1. an O vacancy with added 2 H near the interface of amorphous SiO2 on amorphous InGaZnO4 (model 2), 5.7 Å into the amorphous SiO2 from interface 2: HSE06 hybrid DFT (remark: one site in one model; one charge is only metastable; the passivant doesn't stay bonded at the defect; includes a wider rearrangement of the stack; an unsure charge correction; this method missed its lab check) ε(+4/+2) − E_VBM, a-InGaZnO4 2.92 eV
2. the gas-phase dissociative ionization e⁻ + CuMe2 → CuMe⁺ + CH3 + 2 e⁻: r2SCAN-D4//ωB97X-D3(BJ) (remark: not checked against measurements; the double hybrid and the other functionals disagree) 0 K thermochemical limit for the reaction 10.04 eV
3. amorphous Ga-Zn-O with Ga:Zn = 1:2, H atom (neighbours Zn at 1.66 Å (which has 3 O), Zn at 1.68 Å (4 O); nearest O at 2.66 and 2.73 Å) at an O vacancy holding two H (charge 0; as two H on metals; the missing O was bonded to 2 Ga and 1 Zn; nearest metals Ga at 1.8 Å, Zn at 2.0 Å, Zn at 2.5 Å, Zn at 2.6 Å and Zn at 3.5 Å): r2SCAN meta-GGA (remark: such values missed their lab check, which had only other elements; a learned potential made the glass; includes a lasting rearrangement of the glass) ²H quadrupole coupling C_Q (eQV_zz/h) 0.055 MHz, EFG asymmetry parameter η 0.65
4. a-InGaZnO (In:Ga:Zn = 4:2:3), Zn atom (bonded to 4 O; 3.57 Å from the defect) at interstitial H (charge +1; as a hydroxyl; nearest metals Ga at 2.4 Å, Zn at 2.5 Å, In at 2.5 Å, Zn at 2.7 Å and In at 2.7 Å): HSE06 on r2SCAN geometries (remark: such values missed their lab check; a learned potential made the glass) ⁶⁷Zn quadrupolar coupling constant C_Q 31.5 MHz
5. α-cristobalite SiO2(101) with 4.9 single silanols per nm², reaction O-Hf(C5H5)(NMe2)2* + H2 → O-HfH(C5H5)(NMe2)* + HNMe2 (co-reactant's ligand exchange; following O-H* + HfCp(NMe2)3 → O-Hf(C5H5)(NMe2)2* + HNMe2; the grafted Hf is bonded to one O of the surface), 1.63 nm² cell: ωB97M-V//r2SCAN+rVV10 (remark: r2SCAN+rVV10 missed its lab check on barriers; a lower path may exist; other bonds change too) reverse barrier height with respect to the products in their adsorbed state 1.18 eV, overall kinetic barrier for reaction and desorption (largest cumulative climb between any state and a later one) 1.14 eV
6. fcc-Cu(111)/melt-quenched-TaN/fcc-Cu(111) stack with a barrier of about 5 Å, lowest-energy of 3 small samples, listed bottom to top, close-packed rows parallel, both leads aligned: r2SCAN meta-GGA (remark: a learned potential made the glass; the film has reacted with the leads) average Bader charge per Ta atom in the interlayer 1.75 e, average Bader charge per N atom in the interlayer -1.63 e
7. a-InGaZnO (In:Ga:Zn = 1:2:1), In atom (bonded to 5 O; 3.73 Å from the defect) at an O vacancy holding two H (charge 0; as two H on metals; the missing O was bonded to 1 Ga and 3 Zn; nearest metals Zn at 1.7 Å, Zn at 1.9 Å, Zn at 1.9 Å, Ga at 2.4 Å and In at 3.5 Å): LAK on r2SCAN geometries (remark: such values missed their lab check, which had only other elements; a learned potential made the glass; includes a lasting rearrangement of the glass) QCC C_Q for In-115 114 MHz
8. the gas-phase dissociative electron attachment e⁻ + MnH(CO) → Mn(CO) + H⁻: r2SCAN-D4//ωB97X-D3(BJ) (remark: not checked against measurements; a ligand is only loosely held, with no true bond) 0 K thermochemical limit for the reaction 2.47 eV
9. reaction Ru(chd)(CO)3* → Ru(CO)3* + chd* on Ru(0001), chd: 1,3-cyclohexadiene: harmonic transition-state theory on r2SCAN+rVV10//rev-vdW-DF2 (remark: the same calculation in rev-vdW-DF2 missed its lab check on barriers; only an estimate, as no saddle converged) 200 °C forward rate constant, log10(k/s⁻¹) -2.0, 300 °C forward rate constant, log10(k/s⁻¹) 0.8, 400 °C forward rate constant, log10(k/s⁻¹) 2.7, log10(k_rev/s⁻¹) at 300 °C, per site at unit coverages -6.5, base-10 logarithm of the reactive sticking coefficient at 300 °C 0.0
10. fluorosilicate glass (SiOF) with 7% F (modelled as Si36F8O68), reaction Si-O + HF → Si-F + H-O of one molecule with one Si-O bond, at one 1.63 Å bond picked for a low transition state, with the attacked Si bonded to 4 O, and the leaving O to 2 Si at an angle of 132° to the bond, at the transition state: r2SCAN+rVV10 (remark: the glass is a bond-switching model; the highest of 2 saddles) partial charge of the attacked silicon from Bader analysis 3.28 e, QTAIM charge of the leaving O atom -1.56 e, Bader charge on the F atom of the molecule -0.80 e, QTAIM charge of the transferred H atom 0.70 e
11. wurtzite ZnO (P63mc), Au on Zn's site, charge -1, Au relaxed off the site, no free-carrier scattering, 1e20 defects/cm³: HSE06 (partly with r2SCAN force constants) + T-matrix and Boltzmann transport (remark: the same calculation in r2SCAN missed its lab check on dopants that give free carriers; the defect's scattering is probably a little low) mode-averaged phonon-defect scattering rate at 1.5 THz with only the interatomic force constants (IFCs) perturbed 3.1 ns⁻¹, mode-averaged phonon-defect scattering rate at 2 THz with only the interatomic force constants (IFCs) perturbed 16 ns⁻¹, mode-averaged phonon-defect scattering rate at 3 THz with only the interatomic force constants (IFCs) perturbed 67 ns⁻¹, mode-averaged phonon-defect scattering rate at 4 THz with only the interatomic force constants (IFCs) perturbed 65 ns⁻¹
12. (3 NH2 + 1 NH3) per 4 top Al atoms on AlN(0001), butylphosphonic acid adsorbed, supercell area of 1.00 nm²: rev-vdW-DF2//r2SCAN+rVV10 (remark: not checked against measurements; the polar slab has an unscreened field) molecular E_ads, negative for exothermic adsorption -0.94 eV
13. Co on free-standing pristine 1L h-BN under +6% biaxial strain (tensile): RPBE on r2SCAN+rVV10 geometries (remark: the same calculation in r2SCAN+rVV10 missed its lab check) binding energy at the most stable site, relative to the free atom (positive = bound) 0.27 eV, energy of the transition state for crossing the sheet, with the free atom as zero 2.07 eV
14. splitting of a free AsOF3 molecule into neutral AsF3 and O fragments: ωB97M-V//ωB97X-D3(BJ) (remark: not checked against measurements; unsure, as CCSD(T) disagrees) D_0 2.61 eV
15. amorphous Al2O3 film surface with an areal OH density of 7.2/nm², dicarbonyl(methylcyclopentadienyl)(nitrosyl)molybdenum adsorbed on a full inhibitor layer of acetic acid (bound by AcOH + OH* → C2H3O2* + H2O; 5.4 per nm²), less one molecule per cell,, 1.11 nm² surface unit cell, gas-phase pressure of 10 Pa: transition-state theory on rev-vdW-DF2//r2SCAN+rVV10 (remark: not checked against measurements; one patch of a glass that a learned potential made; the reference layer relaxed to a lower form; the slab has a lower form; with estimated vibrations) log₁₀ of the equilibrium fractional surface coverage of the undissociated molecule at 250 °C, reactions excluded -7.4
16. single Ru adatom at a B step (with a triangular microfacet) of fcc Co(111): RPBE step-foot site energy referenced to the terrace -0.617 eV